TaSi2 (P6_222, hexagonal), suspended (0001)-oriented film, 2.4 nm in thickness,, 11 atomic layers, 300 K, current along [11-20]
functional: DFT-r2SCAN
remark: not checked against measurements
ballistic conductance normalised to width: 12.5 G₀/nm
ballistic electrical conductance divided by cross-section area: 0.403 ×10¹⁵ S/m²
ratio of ballistic conductance per cross-sectional area to that of the bulk: 1.08
σ/σ_bulk in the constant relaxation time approximation with τ = τ_bulk: 0.790

the gas-phase dissociative ionization e⁻ + Zr(OMe)4(NCMe) → Zr(OMe)3(NCMe) + OCH3⁺ (rearranged) + 2 e⁻, NCMe: acetonitrile
functional: ωB97M-V//ωB97X-D3(BJ)
remark: not checked against measurements
thermodynamic threshold (T = 0 K): 11.34 eV

amorphous In-Ga oxide (In:Ga = 1:5), O atom (bonded to 3 Ga at 1.82 to 1.89 Å), defect-free, quenched sample 6
functional: DFT-r2SCAN
remark: such values missed their lab check; a learned potential made the glass
¹⁷O quadrupole coupling constant (C_Q): 5.20 MHz
asymmetry parameter η of the electric field gradient tensor: 0.59

dissociation of adsorbed CH3CH(CH3)OH into CH3C(CH3)OH* and H* on Ru(0001) bearing 1.3 1,5-cyclooctadiene per nm², 1.59 nm² cell, cod: 1,5-cyclooctadiene
functional: optB88-vdW//rev-vdW-DF2
remark: the same calculation in rev-vdW-DF2 missed its lab check on clean surfaces' barriers; the clean surface's cell may differ in width
E_TS(covered) − E_TS(clean), both relative to the gas phase: 0.17 eV

4H-SiC (P63mc), Hg on Si's site, 4H polytype, charge -1, spin 1/2, on the hexagonal site of Si, about C1 symmetry, nucleus: Si with 4 C at 1.85 to 1.89 Å, 1.85 Å from the atom with the most spin
functional: r2SCAN on HSE06 geometries
remark: rough, as it's sensitive to the k-mesh; the isotropic part lacks core polarization
²⁹Si Fermi contact term: 24.1 MHz
²⁹Si dipolar hyperfine coupling T (A∥ = a_iso + 2T): -0.94 MHz

five-coordinate site of α-AlF3(01-12), reaction Al(tfac)* + 2 F* → Al vacancy + AlF2(tfac)(g) (tfac = trifluoroacetylacetonate) at a top Al atom (originally bonded to 5 F), 1.92 nm² cell
functional: rev-vdW-DF2//r2SCAN+rVV10
remark: not checked against measurements
desorption energy of the volatile etch product: 4.98 eV

a-In–Ga–Zn–O with cation ratio In:Ga:Zn = 2:3:1, O atom (bonded to 2 In, 1 Ga and 1 Zn; 2.49 Å from the defect) at interstitial H (charge -1; as H on metal; nearest metals Ga at 1.9 Å, Ga at 2.0 Å, In at 2.0 Å, Zn at 2.6 Å and In at 3.3 Å)
functional: DFT-r2SCAN
remark: such values missed their lab check; a learned potential made the glass; usually not the lowest form at this charge; the sign means little, as η is near 1
¹⁷O quadrupole coupling constant (C_Q): -2.23 MHz
asymmetry parameter η of the electric field gradient tensor: 0.99

reaction Co(CH2CHCH2)(CO)3(g) + 1/2 H2(g) → Co(s) + CH3CHCH2(g) + 3 CO(g)
functional: optB88-vdW//rev-vdW-DF2
remark: this method missed its lab check, putting depositions too far uphill
ΔE_rxn (electronic): 1.96 eV
Δ_rG at 200 °C, p_i = 1 bar for every gas: 0.05 eV
Δ_rG at 300 °C, p_i = 1 bar for every gas: -0.33 eV
Δ_rG at 400 °C, p_i = 1 bar for every gas: -0.70 eV